{"compound": "NiZrF6", "space_group": "Fm-3m", "method": "r2SCAN+rVV10", "VRH shear modulus G [GPa]": 39.71, "modulus of elasticity (Hill average) [GPa]": 104.8, "elastic modulus C11 [GPa]": 231.4, "elastic modulus C12 [GPa]": 29.18, "elastic modulus C44 [GPa]": 18.70, "maximum local spin moment [μ_B]": 1.742}
{"compound": "ZrSn2S5Se", "system": "freestanding sheet, same cell size and shape as Sn2GeS5Se", "method": "DFT-PBE", "theoretical band gap [eV]": 0.69}
{"compound": "HfTiO4", "space_group": "Pmn21", "method": "MACE-MPA-0 (machine-learned potential)", "atomic volume [Å³ per atom]": 19.2}
{"compound": "TaNbC2", "space_group": "P4/mmm", "method": "DFT (r2SCAN)", "ΔH_f [eV per atom]": -0.72}
{"compound": "In2SeS", "space_group": "P-6m2", "method": "HSE06@PBE", "theoretical E_g (direct) [eV]": 1.121}
{"compound": "CoRuTa4", "space_group": "P4/mmm", "method": "SevenNet-0 (machine-learned potential)", "lowest optical-branch frequency at the BZ center (negative for an imaginary mode) [cm^-1]": 51.53}
{"compound": "α-Ga2O3", "space_group": "R-3c", "system": "uniaxial strain ∥ [1-100]: -0.75%", "method": "DFT-PBEsol", "mean transverse strain ε_trans [%]": 0.236}
{"compound": "Na3NbS4", "space_group": "I-43m", "method": "revTPSS", "electron effective mass [m_e]": 1.14}
{"compound": "SiGe", "space_group": "P63/mmc", "method": "DFT (r2SCAN)", "longitudinal acoustic velocity (polycrystalline average) [km s⁻¹]": 5.203, "speed of sound (shear waves, polycrystal) [km s⁻¹]": 2.683, "Debye temperature from elastic constants [K]": 342.2}
{"compound": "ScTlSeTe", "space_group": "R3m", "method": "MACE-MPA-0 (machine-learned potential)", "compression modulus [GPa]": 34}
{"compound": "Ag2GaAlS4", "space_group": "Aem2", "method": "r2SCAN+rVV10", "electron effective mass [m_e]": 0.21}
{"compound": "ScCo3C", "space_group": "Pm-3m", "method": "LAK", "remark": "doubtful", "density of states N(E) averaged over approximately E_F ± 0.2 eV [states/eV per atom]": 0.406}
{"compound": "WMo3SSe7", "system": "freestanding sheet, isotropic in-plane strain of +2%", "method": "DFT-PBE", "remark": "doubtful", "conduction band minimum below the vacuum level [eV]": 4.22}
{"compound": "BaPbTi2O6", "space_group": "P4/mmm", "method": "DFT-PBEsol", "crystallographic density D_x [g/cm³]": 7.207, "mean nearest-neighbour (NN) spacing [Å]": 2.132, "lattice parameter along the a axis [Å]": 3.956, "lattice constant c [Å]": 7.896, "avg. NN distance at the Pb site (12 neighbors) [Å]": 2.780}
{"compound": "WMoO6", "space_group": "P21", "system": "+2% biaxial strain in the (001) plane, other dimensions held", "method": "PBE0@PBE", "theoretical E_g (direct) [eV]": 3.478}
{"compound": "MgCdHgTe3", "space_group": "P3m1", "method": "PET-MAD-S 1.6 (machine-learned potential)", "compression modulus [GPa]": 37}